Calculated properties

According to r2SCAN+rVV10, a Pbcn HfO2 (101) slab in vacuum (5 cation layers) (Miller indices referred to a 4.9 × 5.7 × 5.2 Å cell, clean surface) (remark: this method missed its lab check) has a (d_1,2 − d_bulk)/d_bulk for cation planes numbered from the surface (mean over both sides of the slab) of -18.3 % and a (d_2,3 − d_bulk)/d_bulk for cation planes numbered from the surface (mean over both sides of the slab) of 8.0 %. According to r2SCAN+rVV10, a free-standing Hf0.5Zr0.5O2 slab (parent phase: monoclinic P21/c, orientation: (111), cation layers: 5) (3 NH3 adsorbed on each side of the slab per 49 Å² cell, alternating Hf and Zr cation planes) (remark: not checked against measurements; sensitive to the arrangement of H) has an interlayer relaxation between cation layers 1 and 2 relative to the bulk (numbered from the surface with the higher vacuum level) of 0.2 %, an interlayer relaxation between cation layers 2 and 3 relative to the bulk (numbered from the surface with the higher vacuum level) of 0.2 %, an interlayer relaxation between cation layers 3 and 4 relative to the bulk (numbered from the surface with the higher vacuum level) of 0.2 % and an interlayer relaxation between cation layers 4 and 5 relative to the bulk (numbered from the surface with the higher vacuum level) of 0.0 %. According to r2SCAN+rVV10, a slab model of the tetragonal ZrO2 (101) surface (P42/nmc, free-standing, 6 cation layers) (bare surfaces, 1 × 2 lateral supercell, indices for lattice parameters 3.6, 3.6 and 5.2 Å) (remark: this method missed its lab check) has a (d_1,2 − d_bulk)/d_bulk for cation planes numbered from the surface (mean over both sides of the slab) of -1.4 %, a (d_2,3 − d_bulk)/d_bulk for cation planes numbered from the surface (mean over both sides of the slab) of -0.2 % and a (d_3,4 − d_bulk)/d_bulk for cation planes numbered from the surface (mean over both sides of the slab) of -0.2 %.